Calculated properties

MACE-MPA-0 (machine-learned potential) predicts that Al2MnSc5C2 [I4/mmm] has an isotropic shear modulus μ (Hill approximation) of 74.47 GPa, a VRH Young's modulus of 177.2 GPa, a maximum zone-centre vibrational frequency of the computational cell of 503.2 1/cm, a ν (Hill average) of 0.189, an aggregate compressional wave velocity V_P of 7.462 km s⁻¹ and a polycrystalline transverse sound velocity of 4.619 km s⁻¹.